Computed values

formula & space group & method & result \\
\hline
Pt3Pb3STe5 & Cm & DFT (r2SCAN) & ΔH$_{f}$ -0.27 eV per atom \\
AuCl$_{6}$Cs$_{2}$Rh & Fm$\bar{3}$m, No. 225 & rSCAN & volume 26.0 Å³ per atom \\